Calculated properties

At the a hydrogen-like model (on r²SCAN's band mass) level, interstitial Cu in Zn5Al2S8 in I-4m2 (remark: a hydrogen-like estimate) shows a defect's donor level by DD-RSH-CAM, below the conduction-band bottom of 0.05 eV.
At the the study of a defect in DD-RSH-CAM (with r²SCAN+rVV10's lattice and size correction) level, Hg vacancy in HgCdSeS in R3m shows a defect's donor level by DD-RSH-CAM, below the conduction-band bottom of 0.48 eV, a defect's acceptor level by DD-RSH-CAM, above the valence-band top of 0.64 eV and a defect's deepest level by DD-RSH-CAM, from the nearer band edge of 0.45 eV.
At the the study of a defect in DD-RSH-CAM (with r²SCAN's lattice and size correction) level, a native O interstitial in Ca2MgO3 in P-3m1 shows a defect's donor level by DD-RSH-CAM, below the conduction-band bottom of 5.86 eV, a defect's acceptor level by DD-RSH-CAM, above the valence-band top of 4.80 eV and a defect's deepest level by DD-RSH-CAM, from the nearer band edge of 2.78 eV.
According to the study of a defect in DD-RSH-CAM (with r²SCAN+rVV10's lattice and size correction), interstitial F in Ga2GeI8 in C2/m has a defect's donor level by DD-RSH-CAM, below the conduction-band bottom of 2.36 eV, a defect's acceptor level by DD-RSH-CAM, above the valence-band top of 0.90 eV and a defect's deepest level by DD-RSH-CAM, from the nearer band edge of 0.90 eV.
According to a hydrogen-like model (on r²SCAN+rVV10's band mass), a P-on-In antisite defect in ordered InAs0.75P0.25 in Pmm2 (remark: a hydrogen-like estimate) has a defect's donor level by DD-RSH-CAM, below the conduction-band bottom of 0.00 eV and a defect's deepest level by DD-RSH-CAM, from the nearer band edge of 0.02 eV.
At the the study of a defect in DD-RSH-CAM (with r²SCAN+rVV10's lattice and size correction) level, Si on the As site in realgar (arsenic(II) sulfide) shows a defect's donor level by DD-RSH-CAM, below the conduction-band bottom of 1.60 eV, a defect's acceptor level by DD-RSH-CAM, above the valence-band top of 2.27 eV and a defect's deepest level by DD-RSH-CAM, from the nearer band edge of 1.47 eV.
At the the study of a defect in DD-RSH-CAM (with r²SCAN's lattice and size correction) level, Sn on the As site in AsIO5 in Cc shows a defect's donor level by DD-RSH-CAM, below the conduction-band bottom of 3.94 eV, a defect's acceptor level by DD-RSH-CAM, above the valence-band top of 1.50 eV and a defect's deepest level by DD-RSH-CAM, from the nearer band edge of 1.50 eV.
According to the study of a defect in DD-RSH-CAM (with r²SCAN's lattice and size correction), Mg on Sn's site in ZnIn2SnO6 in R3 has a defect's donor level by DD-RSH-CAM, below the conduction-band bottom of 2.69 eV, a defect's acceptor level by DD-RSH-CAM, above the valence-band top of 2.43 eV and a defect's deepest level by DD-RSH-CAM, from the nearer band edge of 1.73 eV.
According to the study of a defect in DD-RSH-CAM (with r²SCAN+rVV10's lattice and size correction), H at an interstitial site in stannite-type Cu2ZnSiTe4 has a defect's donor level by DD-RSH-CAM, below the conduction-band bottom of 0.91 eV, a defect's acceptor level by DD-RSH-CAM, above the valence-band top of 0.47 eV, a defect's deepest level by DD-RSH-CAM, from the nearer band edge of 0.47 eV and a formation energy of interstitial H⁺ at the valence-band top, from H2 gas, by DD-RSH-CAM of 1.49 eV.
At the a hydrogen-like model (on r²SCAN+rVV10's band mass) level, Na at an interstitial site in hexagonal zinc telluride in P63mc (remark: a hydrogen-like estimate) shows a defect's donor level by DD-RSH-CAM, below the conduction-band bottom of 0.02 eV and a defect's deepest level by DD-RSH-CAM, from the nearer band edge of 0.02 eV.
According to the study of a defect in DD-RSH-CAM (with r²SCAN's lattice and size correction), a Ga-on-As antisite defect in ordered GaAs0.875P0.125 in F-43m has a defect's donor level by DD-RSH-CAM, below the conduction-band bottom of 1.34 eV, a defect's acceptor level by DD-RSH-CAM, above the valence-band top of 0.72 eV and a defect's deepest level by DD-RSH-CAM, from the nearer band edge of 0.72 eV.
According to the study of a defect in DD-RSH-CAM (with r²SCAN's lattice and size correction), Sn on the Cd site in ordered Cd0.5Zn0.5Se0.5S0.5 in R3m has a defect's donor level by DD-RSH-CAM, below the conduction-band bottom of 0.70 eV and a defect's deepest level by DD-RSH-CAM, from the nearer band edge of 0.73 eV.
According to the study of a defect in DD-RSH-CAM (with r²SCAN's lattice and size correction), interstitial P in Mg3ZnO4 in Cm has a defect's donor level by DD-RSH-CAM, below the conduction-band bottom of 2.06 eV, a defect's acceptor level by DD-RSH-CAM, above the valence-band top of 4.62 eV and a defect's deepest level by DD-RSH-CAM, from the nearer band edge of 3.14 eV.
At the the study of a defect in DD-RSH-CAM (on r²SCAN+rVV10's structures) level, interstitial C in Sb16Se21S3 in P-1 shows a defect's donor level by DD-RSH-CAM, below the conduction-band bottom of 0.74 eV, a defect's acceptor level by DD-RSH-CAM, above the valence-band top of 0.83 eV and a defect's deepest level by DD-RSH-CAM, from the nearer band edge of 0.69 eV.
At the the study of a defect in DD-RSH-CAM (with r²SCAN's lattice and size correction) level, Ca at an interstitial site in Sr6Si2O in P21/c shows a defect's donor level by DD-RSH-CAM, below the conduction-band bottom of 0.03 eV and a defect's deepest level by DD-RSH-CAM, from the nearer band edge of 0.03 eV.
According to the study of a defect in DD-RSH-CAM (with r²SCAN's lattice and size correction), Co at an interstitial site in Ag2In2SiS6 in Cc has a defect's donor level by DD-RSH-CAM, below the conduction-band bottom of 0.15 eV and a defect's deepest level by DD-RSH-CAM, from the nearer band edge of 0.24 eV.
At the the study of a defect in DD-RSH-CAM (with r²SCAN+rVV10's lattice and size correction) level, P at an interstitial site in BiAlS3 in Ama2 shows a defect's donor level by DD-RSH-CAM, below the conduction-band bottom of 1.67 eV, a defect's acceptor level by DD-RSH-CAM, above the valence-band top of 1.35 eV and a defect's deepest level by DD-RSH-CAM, from the nearer band edge of 1.35 eV.